We ran r²SCAN+rVV10 on a loss peak (mostly the O-H stretch of weakly hydrogen-bonded OH bonded to Si) in the infrared difference spectrum (after less before, reacting groups only, field normal to the surface, 20 cm-1 line width) of the step O-HfCl3* + H2O → O-HfCl2(OH)* + HCl (earlier: HfCl4 binds at O-H and loses Cl as HCl) on (101) surface of α-cristobalite SiO2 with 4.9 Q³ silanols/nm² (cell area 1.6 nm²) (remark: not checked against measurements; the product may have lower forms) and found that its equivalent single-line IR intensity of the bleach (peak-height basis, per cell) is 78 km/mol.
When I atom adsorbed on the Si-terminated TaSi2(10-12) surface is calculated with optB88-vdW//rev-vdW-DF2 (remark: the same calculation in rev-vdW-DF2 missed its lab check; the surface itself rearranges), the adsorption energy (negative values indicate binding) is -2.75 eV and the formation energy relative to HI(g) and H2(g) is -1.67 eV.
We ran DFT-PBEsol on S_Sc at the Σ5 (210)[001] STGB in L1₂ Al3Sc (A = 1.12 nm² per solute) (remark: not checked against measurements; the solute relaxes over 1 Å off that site) and found that its impurity segregation energy at the most favourable site with respect to a substitutional lattice site in bulk Al3Sc (negative = exothermic) is -1.28 eV.
We ran transition-state theory on rev-vdW-DF2//r²SCAN+rVV10 on the reaction BH3(g) → BH2* + H* (dissociative adsorption; BH2 goes to the Ge atom and H to the Si atom) at the two atoms of one dimer (bare Ge and bare Si) on 2×1 reconstruction of the clean Ge(001) surface (2.56 nm² surface cell) (remark: r2SCAN+rVV10 missed its lab check on barriers) and found that its log k (base 10, s⁻¹) referenced to the adsorbed state, T = 300 °C is 12.2.
When B substituting for Si at the coincidence interface of tetragonal MoSi2(110) with β-Si3N4(0001) (area per solute 0.53 nm², supercell with 3:1 surface cells, rotation angle 29.9°, in-plane strains in Si3N4 of 3.1% and 2.8%) is calculated with DFT-PBEsol (remark: not checked against measurements; an idealized interface, with no sites tried inside the Si3N4; the solute relaxes over 1 Å off that site), the impurity segregation energy at the most favourable site with respect to a substitutional lattice site in bulk MoSi2 (negative = exothermic) is -0.59 eV.
We ran r²SCAN with HSE06 band edges on Br on C's site in C (Fd-3m) (remark: an unsure finite-size correction; the host's gap may be too narrow) and found that its (+2/+3) defect level above the top of the valence band is 0.38 eV, its (+2/+3) defect level below the bottom of the conduction band is 4.92 eV, its (+1/+2) defect level above the top of the valence band is 1.60 eV and its (+1/+2) defect level below the bottom of the conduction band is 3.70 eV.
When a neutral Ni atom interacting with a neutral Br atom in vacuum (lowest electronic state found, relative to the separated-atom limit) is calculated with scalar-relativistic MP2 (remark: not checked against measurements), the E_int at R = 0.4 Å is 2998.4 eV, the E_int at R = 0.45 Å is 2134.7 eV, the E_int at R = 0.5 Å is 1563.1 eV, the E_int at R = 0.6 Å is 867.9 eV, the E_int at R = 0.7 Å is 505.3 eV and the E_int at R = 0.8 Å is 290.8 eV.
We ran B2GP-PLYP-D3(BJ)//ωB97X-D3(BJ) on the gas-phase dissociative ionization e⁻ + SiMeF → SiMe⁺ + F + 2 e⁻ (remark: not checked against measurements) and found that its 0 K thermochemical threshold energy is 13.21 eV.
We ran PBEsol ΔSCF on r²SCAN geometries on an O–P defect pair (O(C)–P(Si)) in 4H-SiC (4H polytype, charge +1, on the Si site with 4 C at 1.88 to 1.89 Å and the C site with 4 Si at 1.88 to 1.90 Å, atom: C with 1 P at 1.85 Å and 3 Si at 1.87 to 1.91 Å, 1.9 Å from the defect) (remark: such values missed their lab check) and found that its C 1s BE shift referenced to the same crystallographic site in the pristine host is 0.74 eV and its C 1s core-level binding energy shift relative to the average over C sites in the perfect crystal is 0.71 eV.
When polar orthorhombic (Pca21) HfO2 with Ti on 6.25% of the cation sites (in-plane cell vectors of the polar phase's (111) plane scaled by +2% biaxial strain, own orientation of lowest energy, one special quasi-random Hf30Ti2O64 cell) is calculated with r²SCAN+rVV10, the mean Bader charge on Ti atoms is 2.36 e, the mean Bader charge on Hf atoms is 2.73 e and the mean Bader charge on O atoms is -1.35 e.
When the net reaction MoO2F2(gas) + 3 CH3CH(CH3)OH(gas) → Mo(solid) + 3 CH3C(CH3)O(gas) + 2 H2O(gas) + 2 HF(gas) is calculated with ωB97M-V with measured sublimation enthalpies (remark: this method missed its lab check), the reaction enthalpy ΔH at T = 298 K is 0.66 eV.
When the band of the O-H stretch of OH bonded to three La (8 modes per cell) on hydroxylated hexagonal La2O3(0001) at a coverage of 10.0 OH per nm² (cell area 1.2 nm²) is calculated with rev-vdW-DF2 (remark: such values missed their lab check in r2SCAN+rVV10; one of several forms of this termination), the intensity-weighted mean harmonic frequency is 3656 1/cm.
When CHCHCHCCH(ads) → CHCHCHC(ads) + CH(ads) on NiSi(010) (Ni–Si termination, axis order b < a < c) is calculated with rev-vdW-DF2 (remark: not checked against measurements; the surface itself rearranges), the surface reaction energy ΔE, each adsorbate in its own cell is -0.44 eV.
We ran ωB97M-V//ωB97X-D3(BJ) on the gas-phase dissociation BH3(OH2) → BH3 + H2O (remark: not checked against measurements) and found that its BDE at 0 K is 0.48 eV.
We ran ωB97X-D3(BJ) on gaseous Mo(NtBu)2F2 (name: bis(tert-butylimido)difluoromolybdenum) and found that its energy of zero-point vibrations is 7.075 eV.
We ran ωB97M-V/SMD//B3LYP-D4 with no outer waters on the aqueous equilibrium [Zn(H2O)6]²⁺ + C2H4O7P2⁴⁻ ⇌ [Zn(C2H4O7P2)(H2O)3]²⁻ + 3 H2O (ligand, in any protonation state: 1-hydroxyethane-1,1-diphosphonate) (remark: this method missed its lab check; the method's mean absolute error on like measurements is 8.1 log units) and found that its log₁₀ K_bind (25 °C) is 27.8 and its ΔG° of reaction at 25 °C is -158.7 kJ/mol.